First-principles data

HSE06 gives a Ca dopant on a Ba site in BaZnGa (#194) (1/8 substitution) a ΔE_sub of 0.14 eV.
r²SCAN predicts that a Cr dopant on a Cu site in L10 AuCu (1/16 substitution) has a ΔE_sub of 0.17 eV.
GGA-PBEsol predicts that Sn substituting for P in AgZnPO4 (I-4) (1 in 5) has a ΔE_sub of 5.59 eV.
HSE06 gives a Sn dopant on an As site in Sc₈As₃SeS₄ (#166) (1/6 substitution) a ΔE_sub of 2.45 eV.
HSE06 predicts that a Pd dopant on a Ni site in BaNi₂Cu₃ (#63) (1/8 substitution) (remark: doubtful: it includes the strain energy of another functional's geometry) has a ΔE_sub of -0.96 eV.
GGA-PBEsol gives Ga substituting for Cd (next to 3 S and 1 Se) in Cd6S4SeTe (P1) (1 in 24) a ΔE_sub of 0.68 eV.
r²SCAN+SOC gives an Al dopant on a Si site (site 1 of 4) in HfW₂TiSi₄ (#6) (1/16 substitution) (remark: doubtful: it includes the strain energy of another functional's geometry) a ΔE_sub of 0.58 eV.
PET-OMat-S (machine-learned potential) predicts that a S dopant on an I site (site 2 of 2) in Na₂GaI₃ (#71) (1/27 substitution) has a ΔE_sub of 0.70 eV.